DFT results

Q: What does HSE06 give for oxygen interstitial near the heterointerface of an amorphous ZrO2 film on amorphous Al2O3 (1.5 Å from interface 1 in the amorphous Al2O3 layer, with 1 Al and 3 Zr nearest neighbors at charge +2 versus 3 Al and 1 Zr at charge -2) (remark: one site in one model; a metastable level; not converged with the cell's size; this method missed its lab check)?
A: The (0/-1) charge transition level above the VBM of amorphous ZrO2 is 2.42 eV, the energy from the 0/-1 transition level up to the amorphous ZrO2 CBM is 2.64 eV, the (0/-1) charge transition level above the VBM of amorphous Al2O3 is 2.42 eV and the energy from the 0/-1 transition level up to the amorphous Al2O3 CBM is 3.02 eV.

Task: estimate the r2SCAN result for V_O near the a-ZrO2/a-SiO2 interface (interface 2, depth 4.0 Å into a-ZrO2, 3 zirconium neighbors) (remark: one site in one model; the same calculation in HSE06 missed its lab check).
Answer: (+1/0) charge transition level above the VBM of amorphous ZrO2 2.78 eV